Task: estimate the r2SCAN result for ordered Cd$_{0.5}$Hg$_{0.5}$CN$_{2}$ [R$\bar{3}$m] (1 + 1 superlattice).
Answer: electron effective mass 0.65 m0

Q: What does r2SCAN give for Cs$_{2}$CAs$_{2}$ [C2/m] (remark: doubtful)?
A: The electron effective mass is 1.20 m0.

Q: What does SG4 give for Ca2MoSeO8 [I-4] (1 + 1 superlattice) (remark: doubtful)?
A: The electron effective mass is 5.29 m0.

Task: estimate the mBJ result for ordered Na$_{0.5}$Li$_{0.5}$ScS$_{2}$ [P3m1] (2 + 2 superlattice).
Answer: electron effective mass 1.01 m0

Q: What does rev-vdW-DF2 give for ordered Sn$_{0.5}$Ge$_{0.5}$S [P2$_{1}$/c] (2 + 2 superlattice)?
A: The electron effective mass is 0.28 m0.

Q: What does BEEF-vdW give for Rb2SrCaAs2 [P-4m2]?
A: The electron effective mass is 0.22 m0.

Task: estimate the TPSS result for LiTaO$_{2}$ [P6$_{3}$/mmc] (remark: doubtful).
Answer: electron effective mass 1.41 m0

Q: What does r2SCAN give for PbFCl-type lanthanum fluoride selenide [P4/nmm]?
A: The electron effective mass is 0.47 m0.

Task: estimate the PBEsol result for Cd2SiGeN4 [I-4] (3 + 3 superlattice).
Answer: electron effective mass 0.21 m0

Q: What does HSE06 give for Sc2SeSF2 [Pmm2] (3 + 3 superlattice)?
A: The electron effective mass is 0.44 m0.

Q: What does PBEsol+D3(BJ) give for CuCNSe [R3m]?
A: The electron effective mass is 0.48 m0.

Task: estimate the MVS result for Ti2Ru3BiSb [R3m] (1 + 1 superlattice).
Answer: electron effective mass 0.64 m0